Simulation summary

H6InGaN2F6 (Cm), +2% biaxial strain in the (001) plane, other dimensions held
functional: DFT-r2SCAN
E_strain: 1.485 meV/atom
direction-averaged in-plane stress σip (positive for tension): 1.863 GPa

KLuFeCl6 (P312)
functional: SevenNet-l3i5 (machine-learned potential)
frequency of the lowest Γ-point optical mode (negative values denote imaginary frequencies): 40.66 cm⁻¹